Computed values

GaPCl8 (P-4m2, #115) | r2SCAN+D4 | net moment 0.00 μB per atom
BaMgSnS4 (I-4, #82) | r2SCAN | net moment 0.00 μB per atom